Calculated properties

[r2SCAN meta-GGA] Y3Cu4Si4 in Immm: permittivity at 633 nm (ε1) = 6.1, permittivity at 633 nm (ε2) = 19
[r2SCAN meta-GGA] La2IrAu in P21/m: permittivity at 633 nm (ε1) = 7.0, permittivity at 633 nm (ε2) = 17
[r2SCAN meta-GGA] hexagonal Zr4Ti3 in #176: permittivity at 633 nm (ε1) = -1.6, permittivity at 633 nm (ε2) = 31
[r2SCAN meta-GGA] hexagonal Ca5Ni9P7 in #174: permittivity at 633 nm (ε1) = 3.0, permittivity at 633 nm (ε2) = 13
[r2SCAN meta-GGA] Pt5Zn2Al in Pbam: permittivity at 633 nm (ε1) = -12, permittivity at 633 nm (ε2) = 26
[r2SCAN meta-GGA] PtSiBi in C2/m: permittivity at 633 nm (ε1) = 1.6, permittivity at 633 nm (ε2) = 25
[r2SCAN meta-GGA] orthorhombic RhIr2Pt in #25: permittivity at 633 nm (ε1) = -31, permittivity at 633 nm (ε2) = 32
[r2SCAN meta-GGA] tetragonal Cu3RuS4 in #121: permittivity at 633 nm (ε1) = -11, permittivity at 633 nm (ε2) = 18
[r2SCAN+rVV10] orthorhombic La4BiAs3 in #47: permittivity at 633 nm (ε1) = 7.9, permittivity at 633 nm (ε2) = 8.4
[r2SCAN+rVV10] YScIn2Te4 in P2/m: permittivity at 633 nm (ε1) = 18, permittivity at 633 nm (ε2) = 5.2
[r2SCAN meta-GGA] Mg4NiAg in P4/mmm: permittivity at 633 nm (ε1) = -8.8, permittivity at 633 nm (ε2) = 27
[r2SCAN meta-GGA] Co4Ni4Rh in I4/mmm: permittivity at 633 nm (ε1) = -8.8, permittivity at 633 nm (ε2) = 25
[r2SCAN meta-GGA] monoclinic Pt3Sn4 in #12: permittivity at 633 nm (ε1) = -0.43, permittivity at 633 nm (ε2) = 25
[r2SCAN meta-GGA] orthorhombic Pd5PtSn4 in #71: permittivity at 633 nm (ε1) = -0.35, permittivity at 633 nm (ε2) = 18
[r2SCAN meta-GGA] Ag3ZnSn in P21/m: permittivity at 633 nm (ε1) = -16, permittivity at 633 nm (ε2) = 14
[r2SCAN meta-GGA] Zr4GaC2Sb in P-6m2: permittivity at 633 nm (ε1) = -3.1, permittivity at 633 nm (ε2) = 16